DFT (PBEsol) run on GaAl4N2Sb3 (space group I-4m2) finished: energy of formation = -0.2 eV per atom
rVV10 run on TiHfTe4 (space group P2/m) finished: energy of formation = -0.7 eV per atom
MS1 run on SnTi2O6 (space group P-31m) finished: energy of formation = -2.7 eV per atom
r2SCAN meta-GGA run on MgBa2SeO6 (space group Fm-3m) finished: energy of formation = -2.3 eV per atom
rVV10 run on AuAgBr3Cl (space group Cc) finished: energy of formation = -0.5 eV per atom
SCAN run on SnAu2Sr (space group R-3m) finished: energy of formation = -0.7 eV per atom
MACE-MPA-0 (machine-learned potential) run on Hg3MgS4 (space group I-42m) finished: energy of formation = -0.5 eV per atom
rSCAN run on Ga5AlP2As4 (space group R3) (remark: doubtful: it includes the strain energy of another functional's geometry) finished: energy of formation = -0.5 eV per atom
HSE06 hybrid DFT run on Ag2Pt3Mg (space group P-3m1) finished: energy of formation = -0.3 eV per atom
HSE06 hybrid DFT run on VMo3Ta2C3 (space group P3m1) finished: energy of formation = -0.4 eV per atom
r2SCAN meta-GGA run on Al5Hf (space group Cmmm) finished: energy of formation = -0.2 eV per atom
DFT (PBEsol) run on AgK3C4N4 (space group R3c) finished: energy of formation = -0.1 eV per atom